First-principles data

BiSbP in P-1; r²SCAN+rVV10; orbital-resolved DOS at EF for Bi 6s (eV⁻¹ per Bi atom): 0.024; orbital-resolved DOS at EF for Bi 6p (eV⁻¹ per Bi atom): 0.18; orbital-resolved DOS at EF for Sb 5s (eV⁻¹ per Sb atom): 0.035; orbital-resolved DOS at EF for Sb 5p (eV⁻¹ per Sb atom): 0.16; orbital-resolved DOS at EF for P 3p (eV⁻¹ per P atom): 0.080
MgGa2V3O8 in C2/m; r²SCAN+U; orbital-resolved DOS at EF for Ga 4s (eV⁻¹ per Ga atom): 0.001; orbital-resolved DOS at EF for Ga 4p (eV⁻¹ per Ga atom): 0.002; orbital-resolved DOS at EF for V 3d (eV⁻¹ per V atom): 0.11; orbital-resolved DOS at EF for O 2p (eV⁻¹ per O atom): 0.006
Li2CuAs in P6_3/mmc; r2SCAN; orbital-resolved DOS at EF for Cu 3d (eV⁻¹ per Cu atom): 0.068; orbital-resolved DOS at EF for As 4s (eV⁻¹ per As atom): 0.002; orbital-resolved DOS at EF for As 4p (eV⁻¹ per As atom): 0.16
Ba3Pt2 in R-3m; r²SCAN+rVV10; orbital-resolved DOS at EF for Ba 5d (eV⁻¹ per Ba atom): 0.38; orbital-resolved DOS at EF for Pt 5d (eV⁻¹ per Pt atom): 0.031
Zr2MnRu5B2 in P4/mbm; r2SCAN; orbital-resolved DOS at EF for Zr 4d (eV⁻¹ per Zr atom): 0.37; orbital-resolved DOS at EF for Mn 3d (eV⁻¹ per Mn atom): 0.48; orbital-resolved DOS at EF for Ru 4d (eV⁻¹ per Ru atom): 0.55; orbital-resolved DOS at EF for B 2p (eV⁻¹ per B atom): 0.14
MgIrZnSi in P63mc; r2SCAN; orbital-resolved DOS at EF for Ir 5d (eV⁻¹ per Ir atom): 0.22; orbital-resolved DOS at EF for Zn 3d (eV⁻¹ per Zn atom): 0.005; orbital-resolved DOS at EF for Si 3p (eV⁻¹ per Si atom): 0.25
La3NiPt8 in Cm; r2SCAN; orbital-resolved DOS at EF for La 5d (eV⁻¹ per La atom): 0.43; orbital-resolved DOS at EF for La 4f (eV⁻¹ per La atom): 0.054; orbital-resolved DOS at EF for Ni 3d (eV⁻¹ per Ni atom): 0.79; orbital-resolved DOS at EF for Pt 5d (eV⁻¹ per Pt atom): 0.40
MnNi4Sb in C2/m; r2SCAN; orbital-resolved DOS at EF for Mn 3d (eV⁻¹ per Mn atom): 0.31; orbital-resolved DOS at EF for Ni 3d (eV⁻¹ per Ni atom): 0.50; orbital-resolved DOS at EF for Sb 5s (eV⁻¹ per Sb atom): 0.065; orbital-resolved DOS at EF for Sb 5p (eV⁻¹ per Sb atom): 0.27
Y2Ni3Rh in R-3m; r2SCAN; orbital-resolved DOS at EF for Y 4d (eV⁻¹ per Y atom): 0.48; orbital-resolved DOS at EF for Ni 3d (eV⁻¹ per Ni atom): 1.04; orbital-resolved DOS at EF for Rh 4d (eV⁻¹ per Rh atom): 0.84
Hf3Co2 in Immm; r2SCAN; orbital-resolved DOS at EF for Hf 5d (eV⁻¹ per Hf atom): 0.90; orbital-resolved DOS at EF for Co 3d (eV⁻¹ per Co atom): 0.76
FeNiP in P-62m; r2SCAN; orbital-resolved DOS at EF for Fe 3d (eV⁻¹ per Fe atom): 0.80; orbital-resolved DOS at EF for Ni 3d (eV⁻¹ per Ni atom): 0.39; orbital-resolved DOS at EF for P 3p (eV⁻¹ per P atom): 0.17
Cr2Ni5Rh2 in C2/m; r2SCAN; orbital-resolved DOS at EF for Cr 3d (eV⁻¹ per Cr atom): 1.07; orbital-resolved DOS at EF for Ni 3d (eV⁻¹ per Ni atom): 1.08; orbital-resolved DOS at EF for Rh 4d (eV⁻¹ per Rh atom): 0.86
Gd2Zn6Ge3 in P-62m; r2SCAN; orbital-resolved DOS at EF for Gd 5d (eV⁻¹ per Gd atom): 0.31; orbital-resolved DOS at EF for Gd 4f (eV⁻¹ per Gd atom): 0.035; orbital-resolved DOS at EF for Zn 3d (eV⁻¹ per Zn atom): 0.004; orbital-resolved DOS at EF for Ge 4s (eV⁻¹ per Ge atom): 0.014; orbital-resolved DOS at EF for Ge 4p (eV⁻¹ per Ge atom): 0.080
Rh2Te3 in R-3c; r2SCAN; orbital-resolved DOS at EF for Rh 4d (eV⁻¹ per Rh atom): 0.34; orbital-resolved DOS at EF for Te 5s (eV⁻¹ per Te atom): 0.039; orbital-resolved DOS at EF for Te 5p (eV⁻¹ per Te atom): 0.22
HfZr3Mn8 in R3m; r2SCAN; orbital-resolved DOS at EF for Hf 5d (eV⁻¹ per Hf atom): 0.76; orbital-resolved DOS at EF for Zr 4d (eV⁻¹ per Zr atom): 0.77; orbital-resolved DOS at EF for Mn 3d (eV⁻¹ per Mn atom): 0.48
VRuB2 in Pmc2_1; r2SCAN; orbital-resolved DOS at EF for V 3d (eV⁻¹ per V atom): 1.43; orbital-resolved DOS at EF for Ru 4d (eV⁻¹ per Ru atom): 0.93; orbital-resolved DOS at EF for B 2p (eV⁻¹ per B atom): 0.12